compound & case & theory & remark & result \\
\hline
a-SiCN:H with 39 at.% H (modeled as Si36N22C28H54) & reaction Si-H + H2S → Si-SH + H2 of one molecule with one Si-H bond, at one 1.5 Å Si–H bond selected for a low transition-state energy, attacked Si coordinated by 2 H, 1 N and 1 C, leaving H by 1 Si & r2SCAN+rVV10 & the glass is a bond-switching model & zero-point correction to the energy of the molecule beside the bond before it reacts (relative to the free gas and the empty glass) 0.04 eV; zero-point correction to the transition-state energy (relative to the free gas and the empty glass) -0.01 eV; zero-point correction to the reaction energy (from the free gas and the empty glass, with the by-product removed to the gas) -0.10 eV \\
porous organosilica glass (SiCOH) with Me/Si = 2/3 (simulation cell: Si27C18O45H54) & reaction Si-CH3 + H2 → Si-H + CH4 of one molecule with one Si-CH3 bond, for one 1.84 Å Si–C bond selected for low transition-state energy, attacked Si coordinated by 3 O and 1 C, leaving C by 3 H and 1 Si, at 109°, 111° and 112° to the breaking bond & r2SCAN+rVV10 & the glass is a bond-switching model & zero-point correction to the energy of the molecule beside the bond before it reacts (relative to the free gas and the empty glass) 0.03 eV; zero-point correction to the reaction energy (from the free gas and the empty glass, with the by-product removed to the gas) 0.18 eV \\